Relaxed structures from a DFT study of a Mo vacancy near the interface of amorphous HfO2 on monolayer MoS2

They can include metastable forms and reference structures, such as a clean host or a free molecule. Learned potentials proposed many of the starting structures, and made any amorphous part.

A periodic cell (H8Hf46Mo15O96S32, charge +4), relaxed in r2SCAN+rVV10:
197
Lattice="12.6898 0 0 0 10.9897 0 0 0 19.6023" pbc="T T T"
S 4.601 1.204 1.618
S 7.733 1.174 1.582
S 10.921 1.214 1.599
S 3.044 3.911 1.63
S 6.182 3.946 1.584
S 9.348 3.94 1.553
S 12.531 3.91 1.581
S 4.619 6.705 1.637
S 7.767 6.707 1.565
S 10.949 6.723 1.556
S 6.191 9.443 1.596
S 9.363 9.452 1.614
S 1.432 1.221 1.662
S 12.575 9.475 1.88
S 1.451 6.834 2.141
S 2.817 9.335 2.29
Mo 9.328 0.292 3.147
Mo 7.767 3.026 3.116
Mo 10.918 3.044 3.146
Mo 9.346 5.793 3.104
Mo 6.158 0.257 3.19
Mo 12.462 0.367 3.222
Mo 4.641 3.026 3.2
Mo 1.42 3.062 3.216
Mo 3.182 5.645 3.217
Mo 12.371 5.661 3.157
Mo 6.216 5.777 3.157
Mo 4.825 8.483 3.249
Mo 7.77 8.518 3.165
Mo 10.895 8.542 3.191
Mo 3.062 0.496 3.265
S 1.422 6.83 4.271
S 2.864 9.353 4.363
S 7.758 1.215 4.704
S 10.842 1.251 4.729
S 6.25 3.949 4.716
S 9.328 3.973 4.672
S 7.807 6.682 4.706
S 10.882 6.684 4.713
S 9.331 9.436 4.696
S 1.397 1.249 4.788
S 4.655 1.237 4.819
S 3.061 3.917 4.804
S 12.476 3.939 4.752
S 4.698 6.657 4.798
S 6.263 9.451 4.826
S 12.447 9.55 4.87
O 11.976 9.902 6.313
H 9.585 10.198 6.593
O 2.43 2.098 7.174
H 8.666 3.788 7.191
O 12.048 2.267 7.255
H 10.885 7.369 7.309
O 9.486 10.854 7.297
H 6.214 5.534 7.432
O 11.845 7.372 7.418
O 1.441 4.769 7.544
O 6.687 6.383 7.516
O 3.522 6.664 7.532
Hf 10.279 1.699 7.616
O 8.612 2.979 7.728
O 5.225 3.968 7.733
O 4.258 9.845 7.725
O 1.824 9.829 7.807
O 5.095 1.149 8.21
Hf 3.482 4.771 8.228
Hf 3.042 0.546 8.268
Hf 0.966 2.843 8.344
O 10.899 4.723 8.346
Hf 12.662 9.141 8.333
O 7.566 9.064 8.429
Hf 12.629 5.743 8.548
Hf 6.453 2.666 8.624
Hf 3.213 8.271 8.554
Hf 5.945 10.263 8.783
O 1.174 7.554 8.865
O 7.497 0.755 9.082
O 1.016 1.091 9.24
Hf 7.183 7.097 9.253
O 10.72 8.995 9.302
O 10.429 0.914 9.368
O 9.133 6.515 9.388
Hf 9.079 10.15 9.355
O 2.865 3.225 9.511
O 5.25 8.153 9.495
O 7.4 4.533 9.564
Hf 9.507 4.492 9.788
O 0.503 4.26 9.887
O 3.668 5.568 10.09
O 3.147 0.174 10.24
O 0.451 9.69 10.249
O 12.143 6.594 10.378
O 5.889 2.604 10.498
O 11.064 3.289 10.683
O 2.968 8.266 10.652
O 5.808 10.65 10.712
O 8.454 8.636 10.798
O 8.53 2.742 10.937
Hf 10.2 7.459 10.937
O 6.451 6.335 11.083
Hf 0.856 7.944 11.15
O 8.856 0.039 11.246
Hf 1.131 0.526 11.159
Hf 10.302 1.626 11.349
Hf 4.544 7.019 11.263
Hf 7.083 1.158 11.397
Hf 2.885 4.026 11.412
O 10.225 5.466 11.434
Hf 6.756 4.253 11.559
Hf 12.172 4.753 11.688
Hf 4.05 10.291 11.824
O 1.49 5.508 11.901
O 1.764 2.323 12.045
O 11.636 8.338 12.092
O 12.022 0.769 12.159
O 4.817 4.344 12.242
O 5.172 8.671 12.42
O 2.079 10.289 12.441
Hf 8.249 9.385 12.735
O 4.556 0.748 12.968
O 6.845 2.522 12.998
O 8.154 4.764 12.992
O 9.267 7.487 12.958
O 1.47 7.95 13.001
O 3.729 6.63 13.124
O 7.126 10.971 13.14
O 9.793 1.771 13.291
O 12.302 3.622 13.364
O 9.946 9.914 13.493
O 2.748 4.091 13.635
O 12.173 6.196 13.583
Hf 1.775 6.141 13.969
Hf 11.179 0.422 14.146
Hf 1.323 2.647 14.125
Hf 11.048 8.011 14.052
O 5.994 6.029 14.174
Hf 8.522 3.115 14.269
Hf 5.02 7.842 14.296
O 7.165 8.404 14.342
Hf 5.89 0.981 14.423
Hf 4.609 4.55 14.435
Hf 8.034 6.373 14.359
Hf 1.601 9.521 14.353
O 12.245 9.653 14.541
O 1.698 0.608 14.637
O 3.558 9.197 14.801
O 4.774 2.584 15.118
O 9.975 6.244 15.094
Hf 11.554 4.857 15.153
O 12.441 1.828 15.344
O 0.921 4.647 15.306
O 1.391 7.605 15.35
O 10.176 3.348 15.45
O 7.509 1.876 15.506
O 7.799 4.619 15.49
O 3.4 5.873 15.467
O 5.707 10.395 15.638
O 10.173 0.618 15.81
O 9.905 8.802 15.858
O 2.256 2.674 16.093
O 11.966 6.689 16.309
O 5.232 7.889 16.333
O 7.839 7.025 16.445
O 5.271 4.587 16.598
Hf 7.074 8.995 16.554
O 1.633 9.751 16.615
Hf 1.272 0.797 16.7
Hf 3.885 9.593 16.819
Hf 11.214 2.18 17.031
Hf 4.223 2.543 17.087
O 11.818 4.194 17.149
Hf 10.143 7.191 17.073
Hf 0.802 7.819 17.206
O 8.071 10.622 17.157
O 3.332 0.61 17.288
Hf 1.212 4.075 17.273
Hf 7.179 5.166 17.304
Hf 10.242 10.262 17.347
O 12.06 0.203 17.404
Hf 3.788 6.073 17.429
Hf 7.74 1.651 17.477
O 3.064 8.003 17.807
O 5.796 1.651 17.923
O 1.584 6.023 17.867
O 11.587 8.527 17.933
O 0.532 2.302 18.004
O 7.804 3.535 18.138
O 3.231 4.089 18.056
O 5.646 9.545 18.129
O 9.736 1.373 18.2
O 9.155 5.756 18.233
O 8.932 8.592 18.238
H 5.838 10.446 18.439
O 5.658 6.226 18.516
H 9.531 4.929 18.559
H 5.819 7.124 18.837
H 8.817 8.36 19.164

A periodic cell (H8Hf46Mo15O96S32, charge +4), relaxed in r2SCAN+rVV10:
197
Lattice="12.6898 0 0 0 10.9897 0 0 0 19.6023" pbc="T T T"
S 9.237 4.117 1.545
S 10.853 6.899 1.55
S 1.29 1.355 1.614
S 4.447 1.373 1.572
S 7.613 1.364 1.553
S 10.798 1.401 1.583
S 2.866 4.127 1.639
S 6.046 4.127 1.552
S 12.409 4.06 1.582
S 1.285 6.766 1.62
S 4.432 6.867 1.646
S 7.637 6.867 1.551
S 6.046 9.602 1.579
S 9.222 9.639 1.568
S 12.429 9.65 1.823
S 2.61 9.402 2.244
Mo 6.018 0.434 3.132
Mo 9.204 0.466 3.119
Mo 4.499 3.2 3.148
Mo 7.637 3.212 3.097
Mo 10.8 3.226 3.143
Mo 6.063 5.941 3.137
Mo 12.436 5.903 3.091
Mo 9.24 5.96 3.085
Mo 7.645 8.695 3.128
Mo 12.315 0.524 3.192
Mo 2.912 0.605 3.209
Mo 1.286 3.174 3.193
Mo 4.64 8.646 3.211
Mo 10.753 8.727 3.155
Mo 2.881 5.888 3.271
S 2.686 9.493 4.333
S 10.815 6.867 4.644
S 4.507 1.392 4.748
S 7.616 1.379 4.655
S 10.72 1.416 4.716
S 2.926 4.044 4.75
S 6.094 4.117 4.691
S 12.383 4.138 4.718
S 9.204 4.157 4.664
S 1.344 6.748 4.736
S 7.678 6.857 4.671
S 9.192 9.619 4.68
S 1.272 1.36 4.767
S 4.537 6.846 4.774
S 6.12 9.629 4.756
S 12.335 9.621 4.796
O 11.902 9.852 6.285
H 9.995 10.44 6.727
H 8.299 3.638 7.139
O 2.5 2.119 7.184
O 12.1 2.258 7.161
O 9.469 0.028 7.295
O 8.182 2.694 7.338
H 6.292 5.52 7.468
H 10.751 7.289 7.546
O 11.717 7.25 7.492
O 1.552 4.804 7.561
O 6.784 6.352 7.572
O 3.635 6.611 7.622
Hf 10.264 2 7.716
O 5.246 3.92 7.736
O 4.296 9.827 7.691
O 1.833 9.855 7.75
O 5.101 1.097 8.223
Hf 3.053 0.535 8.255
Hf 0.963 2.845 8.28
Hf 3.555 4.721 8.302
Hf 12.669 9.151 8.26
O 10.291 3.906 8.365
O 7.619 9.05 8.426
Hf 0.161 5.878 8.529
Hf 3.285 8.271 8.51
Hf 6.444 2.597 8.605
O 1.25 7.577 8.719
Hf 5.975 10.21 8.793
O 7.498 0.697 9.151
O 1.044 1.125 9.229
O 10.762 9.021 9.237
Hf 7.304 7.093 9.285
Hf 9.125 10.216 9.286
O 10.459 0.985 9.4
O 9.25 6.428 9.394
O 5.315 8.15 9.487
O 2.76 3.265 9.581
O 7.436 4.424 9.611
O 0.19 4.257 9.679
Hf 9.465 4.397 10.043
O 3.159 0.149 10.24
O 3.847 5.446 10.177
O 0.468 9.724 10.151
O 12.327 6.661 10.37
O 5.907 2.537 10.541
O 2.997 8.207 10.582
O 5.794 10.601 10.722
O 8.522 8.58 10.767
Hf 10.299 7.487 10.895
O 8.556 2.658 11.003
O 11.056 3.272 10.987
Hf 1.168 0.53 11.136
O 6.514 6.297 11.089
Hf 4.617 7.021 11.226
Hf 0.923 8.067 11.178
O 8.893 10.956 11.249
Hf 7.109 1.089 11.397
Hf 10.358 1.526 11.403
Hf 3.033 3.923 11.505
O 10.393 5.561 11.489
Hf 6.772 4.167 11.601
Hf 12.247 4.749 11.743
Hf 4.07 10.273 11.846
O 1.582 5.308 11.878
O 1.845 2.246 12.088
O 11.705 8.356 12.102
O 12.084 0.7 12.193
O 4.912 4.193 12.368
O 5.17 8.643 12.437
O 2.037 10.154 12.371
Hf 8.307 9.328 12.717
O 4.551 0.706 13.015
O 6.906 2.439 13.037
O 8.25 4.69 12.957
O 9.325 7.452 12.95
O 1.551 7.847 13
O 3.793 6.538 13.065
O 7.133 10.881 13.123
O 9.835 1.662 13.349
O 12.393 3.581 13.419
O 9.989 9.857 13.515
O 12.265 6.142 13.588
O 2.829 4.009 13.708
Hf 1.855 6.052 13.971
Hf 11.086 7.952 14.056
Hf 11.237 0.349 14.188
Hf 1.385 2.574 14.161
O 6.066 5.949 14.165
Hf 8.589 3.039 14.285
Hf 8.099 6.312 14.341
Hf 5.054 7.74 14.289
O 7.205 8.331 14.322
Hf 5.952 0.917 14.433
Hf 1.649 9.435 14.361
Hf 4.697 4.464 14.498
O 1.75 0.516 14.637
O 12.298 9.571 14.562
O 3.612 9.129 14.794
O 10.046 6.179 15.078
O 4.84 2.496 15.175
Hf 11.632 4.787 15.172
O 1.005 4.589 15.347
O 1.45 7.521 15.348
O 12.504 1.75 15.376
O 3.509 5.871 15.449
O 7.574 1.8 15.526
O 10.241 3.285 15.47
O 7.85 4.557 15.474
O 5.765 10.343 15.657
O 10.232 0.549 15.847
O 9.974 8.73 15.865
O 2.309 2.58 16.123
O 12.031 6.6 16.33
O 5.295 7.826 16.32
O 7.907 6.961 16.431
Hf 7.129 8.927 16.536
O 5.333 4.53 16.616
O 1.691 9.668 16.612
Hf 1.32 0.71 16.717
Hf 3.948 9.516 16.817
Hf 11.275 2.106 17.06
Hf 4.276 2.437 17.13
Hf 10.21 7.118 17.075
O 11.884 4.115 17.168
Hf 0.871 7.737 17.212
O 8.134 10.535 17.174
O 3.383 0.522 17.32
Hf 1.277 3.991 17.302
Hf 7.242 5.106 17.3
O 12.123 0.122 17.435
Hf 3.851 6.007 17.441
Hf 10.309 10.18 17.375
Hf 7.801 1.568 17.498
O 1.671 5.942 17.846
O 3.129 7.934 17.806
O 11.659 8.451 17.932
O 5.861 1.564 17.962
O 0.587 2.218 18.03
O 7.865 3.466 18.116
O 3.301 4.006 18.067
O 5.712 9.455 18.127
O 9.793 1.292 18.232
O 9.21 5.688 18.229
O 9.022 8.51 18.262
H 5.908 10.353 18.442
O 5.715 6.171 18.525
H 9.586 4.864 18.559
H 5.878 7.066 18.853
H 8.909 8.231 19.175

A periodic cell (H8Hf46Mo15O96S32, charge +3, net moment 1 μB), relaxed in r2SCAN+rVV10:
197
Lattice="12.6898 0 0 0 10.9897 0 0 0 19.6023" pbc="T T T"
S 1.338 1.266 1.641
S 4.514 1.284 1.6
S 7.677 1.272 1.587
S 10.875 1.28 1.625
S 2.95 3.956 1.635
S 6.103 4.024 1.57
S 9.3 4.031 1.568
S 12.477 4.011 1.616
S 1.411 6.662 1.603
S 4.518 6.782 1.596
S 7.71 6.779 1.568
S 10.938 6.809 1.625
S 6.13 9.53 1.584
S 9.311 9.534 1.629
S 12.54 9.482 1.914
S 2.729 9.392 2.117
Mo 7.694 3.126 3.121
Mo 2.927 5.805 3.132
Mo 6.118 5.851 3.133
Mo 9.297 5.872 3.12
Mo 6.081 0.348 3.166
Mo 9.262 0.377 3.158
Mo 12.409 0.418 3.25
Mo 2.958 0.512 3.222
Mo 1.348 3.087 3.212
Mo 4.561 3.106 3.183
Mo 10.857 3.126 3.162
Mo 12.492 5.82 3.207
Mo 4.686 8.558 3.181
Mo 7.694 8.601 3.151
Mo 10.841 8.632 3.224
S 2.654 9.322 4.204
S 7.671 1.304 4.697
S 10.782 1.324 4.747
S 2.965 4.027 4.746
S 6.15 4.044 4.709
S 12.432 4.005 4.742
S 9.264 4.062 4.687
S 1.327 6.688 4.714
S 4.549 6.757 4.717
S 7.712 6.764 4.688
S 10.851 6.762 4.716
S 9.238 9.518 4.698
S 1.337 1.284 4.8
S 4.551 1.295 4.777
S 6.144 9.526 4.762
S 12.393 9.603 4.925
O 11.925 9.957 6.378
H 9.494 10.183 6.6
O 2.466 2.098 7.202
H 8.714 3.745 7.176
O 12.07 2.256 7.271
H 10.908 7.359 7.298
O 9.453 10.833 7.316
H 6.226 5.511 7.436
O 11.864 7.372 7.433
O 6.701 6.356 7.532
Hf 10.307 1.658 7.605
O 1.478 4.749 7.576
O 3.572 6.631 7.589
O 8.664 2.96 7.75
O 4.276 9.827 7.74
O 5.251 3.936 7.754
O 1.836 9.819 7.807
O 5.12 1.126 8.226
Hf 3.062 0.534 8.273
Hf 3.507 4.736 8.25
O 10.926 4.732 8.346
Hf 12.673 9.139 8.331
Hf 0.989 2.829 8.352
O 7.581 9.04 8.438
Hf 12.661 5.736 8.547
Hf 6.481 2.641 8.637
Hf 3.224 8.257 8.556
Hf 5.961 10.239 8.796
O 1.192 7.548 8.871
O 7.514 0.731 9.109
O 1.038 1.073 9.249
Hf 7.202 7.074 9.26
O 10.735 8.971 9.322
O 10.454 0.877 9.367
O 9.151 6.496 9.393
Hf 9.095 10.125 9.365
O 2.887 3.201 9.548
O 5.275 8.14 9.51
O 7.426 4.506 9.573
Hf 9.535 4.47 9.776
O 0.512 4.244 9.89
O 3.706 5.529 10.124
O 3.168 0.154 10.25
O 0.464 9.68 10.254
O 12.172 6.576 10.389
O 5.913 2.58 10.51
O 11.082 3.262 10.676
O 2.986 8.247 10.651
O 5.825 10.626 10.726
O 8.47 8.608 10.809
O 8.552 2.714 10.942
Hf 10.222 7.435 10.94
O 6.471 6.307 11.092
Hf 0.873 7.937 11.149
Hf 1.155 0.509 11.163
O 8.881 0.011 11.256
Hf 10.325 1.6 11.346
Hf 4.569 7.009 11.257
Hf 7.108 1.13 11.402
Hf 2.929 3.998 11.437
O 10.249 5.441 11.429
Hf 6.79 4.225 11.569
Hf 12.197 4.726 11.686
Hf 4.069 10.271 11.836
O 1.514 5.462 11.917
O 1.791 2.294 12.063
O 11.656 8.317 12.098
O 12.044 0.748 12.161
O 4.859 4.287 12.273
O 5.188 8.65 12.435
O 2.095 10.258 12.442
Hf 8.27 9.354 12.744
O 4.573 0.725 12.982
O 6.878 2.49 13.007
O 8.187 4.735 13.002
O 9.291 7.458 12.965
O 1.496 7.918 12.999
O 3.752 6.595 13.109
O 7.145 10.94 13.144
O 9.817 1.746 13.291
O 12.322 3.594 13.365
O 9.964 9.887 13.5
O 12.196 6.172 13.592
O 2.78 4.058 13.655
Hf 1.8 6.111 13.971
Hf 1.344 2.618 14.131
Hf 11.07 7.984 14.057
Hf 11.197 0.398 14.15
O 6.023 5.996 14.175
Hf 8.549 3.086 14.278
Hf 5.033 7.798 14.301
O 7.185 8.373 14.348
Hf 5.918 0.952 14.43
Hf 4.641 4.514 14.446
Hf 8.06 6.346 14.37
Hf 1.62 9.49 14.356
O 12.266 9.629 14.54
O 1.722 0.575 14.641
O 3.577 9.162 14.803
O 4.802 2.55 15.13
O 10.001 6.216 15.102
Hf 11.58 4.827 15.16
O 12.464 1.798 15.347
O 0.949 4.613 15.306
O 1.401 7.578 15.348
O 7.535 1.847 15.514
O 10.201 3.319 15.456
O 7.822 4.591 15.496
O 3.443 5.87 15.457
O 5.726 10.368 15.641
O 10.193 0.59 15.81
O 9.937 8.768 15.859
O 2.282 2.638 16.096
O 11.994 6.642 16.329
O 5.255 7.861 16.335
O 7.864 7 16.453
O 5.296 4.56 16.599
Hf 7.091 8.965 16.558
O 1.657 9.719 16.616
Hf 1.291 0.763 16.704
Hf 3.906 9.562 16.82
Hf 11.242 2.144 17.038
Hf 4.247 2.503 17.097
Hf 10.176 7.163 17.084
O 11.847 4.156 17.151
Hf 0.833 7.785 17.214
O 8.095 10.585 17.155
O 3.353 0.576 17.296
Hf 1.242 4.036 17.275
Hf 7.206 5.136 17.314
Hf 10.275 10.232 17.349
O 12.087 0.169 17.407
Hf 3.812 6.043 17.431
Hf 7.768 1.615 17.486
O 1.631 5.984 17.82
O 3.088 7.975 17.807
O 5.822 1.611 17.924
O 11.621 8.499 17.928
O 0.558 2.266 18.006
O 7.828 3.5 18.136
O 3.261 4.051 18.055
O 5.666 9.518 18.127
O 9.761 1.335 18.202
O 9.18 5.725 18.232
O 8.977 8.568 18.254
H 5.856 10.42 18.438
O 5.684 6.188 18.515
H 9.558 4.911 18.584
H 5.848 7.067 18.88
H 8.881 8.339 19.183

A periodic cell (H8Hf46Mo15O96S32, charge +3, net moment 1 μB), relaxed in r2SCAN+rVV10:
197
Lattice="12.6898 0 0 0 10.9897 0 0 0 19.6023" pbc="T T T"
S 6.124 3.927 1.541
S 12.467 3.874 1.538
S 4.522 6.675 1.547
S 7.71 6.689 1.544
S 4.545 1.162 1.58
S 7.722 1.177 1.555
S 10.887 1.17 1.622
S 2.953 3.855 1.551
S 9.309 3.925 1.554
S 10.88 6.712 1.561
S 6.198 9.441 1.576
S 9.336 9.434 1.635
S 3.076 9.457 1.564
S 1.363 1.129 1.66
S 1.379 6.829 1.897
S 12.599 9.404 1.935
Mo 6.147 0.274 3.137
Mo 4.558 3.007 3.126
Mo 7.709 3.018 3.097
Mo 10.88 3.021 3.145
Mo 3.064 5.634 3.102
Mo 12.357 5.656 3.093
Mo 6.129 5.774 3.1
Mo 9.283 5.775 3.104
Mo 7.713 8.489 3.148
Mo 4.574 8.567 3.077
Mo 3.01 0.272 3.211
Mo 9.278 0.279 3.159
Mo 12.416 0.314 3.245
Mo 1.362 3.024 3.166
Mo 10.853 8.521 3.224
S 1.375 7.095 3.964
S 1.361 1.191 4.743
S 4.596 1.217 4.715
S 7.696 1.215 4.697
S 10.8 1.236 4.742
S 2.975 3.915 4.716
S 6.146 3.946 4.663
S 12.464 3.947 4.716
S 9.271 3.954 4.665
S 10.854 6.643 4.698
S 4.533 6.69 4.655
S 7.7 6.658 4.681
S 6.127 9.427 4.704
S 9.25 9.412 4.706
S 3.019 9.487 4.677
S 12.404 9.524 4.948
O 11.918 9.932 6.381
H 9.494 10.175 6.6
O 2.442 2.118 7.203
H 8.709 3.765 7.18
H 10.952 7.374 7.228
O 12.043 2.278 7.269
O 9.448 10.832 7.31
H 6.216 5.54 7.433
O 11.9 7.386 7.409
O 6.694 6.382 7.537
Hf 10.285 1.664 7.6
O 1.465 4.777 7.571
O 3.549 6.662 7.582
O 8.654 2.981 7.754
O 5.239 3.97 7.755
O 4.265 9.86 7.775
O 1.824 9.85 7.854
O 5.112 1.159 8.23
Hf 3.052 0.567 8.285
Hf 0.971 2.852 8.344
Hf 3.495 4.769 8.258
Hf 12.668 9.159 8.348
O 10.923 4.765 8.359
O 7.572 9.061 8.449
Hf 6.468 2.67 8.638
Hf 12.657 5.761 8.563
Hf 3.218 8.283 8.569
Hf 5.957 10.271 8.802
O 1.185 7.571 8.897
O 7.51 0.758 9.108
O 1.018 1.11 9.261
Hf 7.189 7.095 9.266
O 10.728 8.985 9.324
O 10.442 0.897 9.365
O 9.14 6.517 9.408
Hf 9.089 10.141 9.369
O 2.88 3.231 9.549
O 5.266 8.155 9.52
O 7.416 4.534 9.578
Hf 9.527 4.494 9.784
O 0.516 4.27 9.901
O 3.687 5.568 10.127
O 3.154 0.202 10.266
O 0.451 9.708 10.274
O 12.161 6.601 10.402
O 5.905 2.607 10.513
O 11.079 3.285 10.68
O 2.982 8.285 10.668
O 5.815 10.656 10.729
O 8.465 8.634 10.818
O 8.547 2.741 10.945
Hf 10.213 7.455 10.951
O 6.461 6.333 11.103
Hf 1.146 0.54 11.173
Hf 0.865 7.964 11.164
O 8.873 0.037 11.258
Hf 10.318 1.624 11.347
Hf 4.56 7.035 11.271
Hf 7.102 1.159 11.405
Hf 2.909 4.029 11.437
O 10.241 5.461 11.441
Hf 6.776 4.253 11.573
Hf 12.191 4.751 11.693
Hf 4.056 10.3 11.839
O 1.504 5.502 11.925
O 1.778 2.328 12.073
O 11.647 8.344 12.107
O 12.034 0.778 12.17
O 4.843 4.325 12.273
O 5.183 8.681 12.439
O 2.087 10.292 12.457
Hf 8.264 9.386 12.749
O 4.563 0.75 12.99
O 6.868 2.518 13.008
O 8.174 4.764 13.005
O 9.284 7.487 12.972
O 1.489 7.952 13.014
O 3.747 6.628 13.133
O 7.138 10.97 13.148
O 9.809 1.775 13.293
O 12.316 3.627 13.378
O 9.959 9.918 13.506
O 12.19 6.204 13.603
O 2.766 4.094 13.66
Hf 1.789 6.142 13.982
Hf 1.338 2.65 14.143
Hf 11.064 8.016 14.065
Hf 11.19 0.43 14.156
O 6.013 6.031 14.188
Hf 8.541 3.114 14.279
Hf 5.034 7.842 14.308
Hf 5.908 0.982 14.434
Hf 8.053 6.375 14.373
O 7.183 8.405 14.353
Hf 1.614 9.524 14.37
Hf 4.628 4.551 14.451
O 12.26 9.661 14.548
O 1.718 0.609 14.654
O 3.571 9.195 14.817
O 4.792 2.584 15.13
O 9.995 6.248 15.108
Hf 11.571 4.858 15.167
O 0.938 4.65 15.322
O 12.457 1.83 15.356
O 1.394 7.607 15.362
O 7.527 1.877 15.517
O 10.193 3.349 15.459
O 7.818 4.62 15.498
O 3.418 5.882 15.48
O 5.724 10.397 15.647
O 10.185 0.623 15.816
O 9.933 8.801 15.866
O 2.273 2.676 16.108
O 11.987 6.673 16.34
O 5.253 7.892 16.339
O 7.86 7.028 16.455
O 5.291 4.587 16.607
Hf 7.09 8.995 16.564
O 1.649 9.751 16.63
Hf 1.287 0.796 16.716
Hf 3.902 9.593 16.834
Hf 11.233 2.176 17.044
Hf 4.241 2.539 17.098
Hf 10.168 7.194 17.089
O 11.833 4.188 17.161
Hf 0.824 7.817 17.225
O 8.089 10.62 17.161
O 3.351 0.61 17.295
Hf 1.228 4.075 17.289
Hf 7.204 5.165 17.314
O 12.08 0.203 17.416
Hf 3.811 6.071 17.442
Hf 10.267 10.266 17.354
Hf 7.758 1.646 17.489
O 3.078 7.992 17.794
O 5.815 1.654 17.927
O 1.6 6.018 17.895
O 11.611 8.529 17.942
O 0.551 2.304 18.017
O 7.829 3.531 18.14
O 3.253 4.089 18.066
O 5.665 9.53 18.134
O 9.756 1.367 18.21
O 9.179 5.749 18.233
O 8.96 8.597 18.247
O 5.691 6.232 18.506
H 5.855 10.416 18.484
H 9.555 4.928 18.572
H 5.852 7.121 18.848
H 8.857 8.4 19.183
